Calculated properties

Formula  Symmetry  Functional  Ag4Au2TaNbS8–Ag4Au2TaNbSe8 mixing energy (P-4m2 endmembers as reference) [meV per atom]
NbTaAu2Ag4Se4S4  Pmm2, no. 25  r2SCAN+SOC  -3.672